DFT results

crystal; system; method; IP [eV]
rock-salt PbSe; (001) face, 12.4-Å-thick slab; WC; 4.59
CuPt-ordered In2PAs; (11-20) face, 6.3-Å-thick slab; PBE+D3(BJ); 4.97